Simulation summary

| crystal | space group | experimental value | method | remark | result |
|---|---|---|---|---|---|
| tetragonal In<sub>2</sub>Pd<sub>8</sub>Sb | P4/mmm | - | the Boltzmann equation for a metal (on r2SCAN's electron-phonon coupling, with PBEsol's spin-orbit correction) | - | r2SCAN electron mean free path at 300 K, including any spin-orbit correction 21.3 nm; intrinsic (phonon-limited) resistivity ρ at 300 K 10.52 uOhm cm; r2SCAN resistivity of a square wire of width 8 nm at 300 K, including any spin-orbit correction 36.6 uOhm cm; electron transport relaxation time τ<sub>tr</sub> at 300 K (Drude model, r2SCAN, incl. any SOC correction) 27.3 fs; resistivity anisotropy ρ<sub>max</sub>/ρ<sub>min</sub> (r2SCAN, with any spin-orbit correction) 1.04; electrical resistivity due to phonon scattering at 300 K in the direction of highest conductivity (r²SCAN plus any spin-orbit coupling correction) 10.41 uOhm cm |
| orthorhombic Bi<sub>2</sub>Sn<sub>3</sub>In<sub>2</sub> | Pnnm | - | r2SCAN+rVV10 | - | second-highest principal plasma energy divided by the highest 0.75; integrated solar absorptance A<sub>sol</sub> of an optically flat surface 17 %; visible light transmittance of a film 200 nm thick 0.00 %; plasmonic quality factor −ε<sub>1</sub>/ε<sub>2</sub> at 555 nm 1.60; power reflection coefficient at 555 nm 83 %; polarised reflectance contrast ΔR at 555 nm 7 points |
| tetragonal Zn<sub>2</sub>CdMgS<sub>4</sub> | I-42m | - | Meep, on r2SCAN with the gap of HSE06 | - | flat-lens zone efficiency η under 633 nm illumination 43.4 % |
| tetragonal Ag<sub>2</sub>Pd<sub>5</sub>Ce | I4/mmm | - | the Boltzmann equation for a metal (r2SCAN, scaled by Ziman's formula, with PBEsol's spin-orbit correction) | - | electrical resistivity due to phonon scattering at 77 K in the Ziman approximation, using r2SCAN with any correction for spin-orbit interaction 4.45 uOhm cm |
| Nb2Te | P4/nmm | - | r²SCAN | - | ρ 7.80 g/cm3; decomposition energy ΔE<sub>d</sub> (compound minus competing phases) 6 meV per atom; E<sub>coh</sub> per atom 5.38 eV atom⁻¹; DOS at E<sub>F</sub> 0.77 per eV per atom |
| monoclinic NbFeO<sub>4</sub> | C2/m | - | Meep, on r2SCAN with the gap of HSE06 | - | wire-grid ER (365 nm) 0.2 dB; transmittance of the wire-grid polarizer at 365 nm 96 % |
| orthorhombic Zn<sub>3</sub>K<sub>2</sub>Se<sub>4</sub> | Ibam | - | r²SCAN | - | magnetization M 0.00 μB per atom |
| In3PS3 | Cm | - | r2SCAN+rVV10 | - | average volume per atom 26.3 Å^3/atom |
| rhombohedral Pd<sub>12</sub>MgLi<sub>6</sub> | R-3 | - | r2SCAN+rVV10, for the best-conducting or the mean polarisation | - | lowest plasmon energy for the electric field along the most conductive direction or averaged over directions 7.62 eV |
| CdI2-type PtSe<sub>2</sub> | - | - | Boltzmann equation in r2SCAN+rVV10 | relaxed again to a c axis 11% longer than its try's | coherence fraction κ<sub>C</sub>/(κ<sub>P</sub> + κ<sub>C</sub>) at 300 K from r2SCAN BTE calculations 0.00 %; r2SCAN BTE mode-averaged phonon linewidth normalized by frequency at 300 K 0.30 % |
| ε-Ti2N | P42/mnm | - | r²SCAN | - | RMS Fermi velocity v<sub>F</sub>,rms 4.02 10⁵ m/s; plasma frequency ω<sub>p</sub> along a 3.14 eV; plasma frequency along the b axis 3.14 eV; plasma frequency ω<sub>p</sub> along c 5.19 eV |
| TlSe-type InTlSe<sub>2</sub> | - | smallest direct gap 1.36 eV (TlSe type, single crystal, forbidden direct transition, extrapolated to zero pressure, optical absorption) | r2SCAN+rVV10 | - | calculated min. direct gap 0.92 eV |
| cubic V<sub>3</sub>Te | Pm-3n | - | Meep, on r2SCAN | - | wire-grid polarizer extinction ratio at 248 nm 22.1 dB; pass-axis transmittance of the wire grid at 248 nm 44 % |
| half-Heusler PtTiGe | F-43m | - | HSE06 | - | calculated bandgap energy 1.63 eV |
| tetragonal ZnCu<sub>2</sub>GeTe<sub>4</sub> | I-42m | - | r2SCAN+rVV10 | - | average 400–700 nm optical absorption per particle volume for a small spherical nanoparticle in water 7.5 μm² per μm³ |
| monoclinic AuRbS<sub>3</sub>(011) surface | C2/c | - | r2SCAN+rVV10 | - | surface energy per unit area 0.28 J m⁻² |